Simulation summary

RPBE run on pseudomorphic Ni overlayer on Co(0001) (remark: the same calculation in r2SCAN+rVV10 missed its lab check on wetting) finished: incremental formation energy per atom of layer 1 vs. unstrained bulk metal (negative values indicate wetting) = -0.11 eV, ΔE per atom for adding monolayer 2 from unstrained bulk metal = 0.02 eV, ΔE per atom for adding monolayer 3 from unstrained bulk metal = 0.01 eV, change in surface free energy from the first ML at 0 K, with the metal chemical potential set to the bulk metal = -0.33 J/m2, mean adatom binding energy in the first ML, gas-phase atom reference (positive = bound) = 4.24 eV, burial energy per atom of the first monolayer, below the substrate's top layer = 0.16 eV
r2SCAN + Boltzmann transport with a constant mean free path run on LiPt3B (P-62m), r2SCAN structure (remark: not checked against measurements) finished: orbital magnetoresistance with the field perpendicular to the current (three-axis average, field × mean free path = 100 T nm) = 2.5 %, orbital magnetoresistance with the field perpendicular to the current (three-axis average, field × mean free path = 1000 T nm) = 64 %, orbital contribution to the longitudinal magnetoresistance at Bλ = 100 T nm, averaged over x, y and z = 1.2 %, orbital contribution to the longitudinal magnetoresistance at Bλ = 1000 T nm, averaged over x, y and z = 27 %